Simulation summary

Experiment gives CrPuO3 (Pnma) a density of 9.727 g/cm³ (perovskite, from unit-cell volume). We ran r2SCAN+U on CrPuO3 [Pnma] and found that its ρ_calc is 9.97 g/cm3 and its formation energy with respect to competing phases is -11 meV atom⁻¹.
We ran r2SCAN on TiGa₆ [P6₃/mmc, hexagonal] and found that its ρ_calc is 6.52 g/cm3, its formation energy with respect to competing phases is -1 meV atom⁻¹, its energy of cohesion is 3.33 eV per atom and its total DOS at the Fermi energy is 0.38 per eV per atom.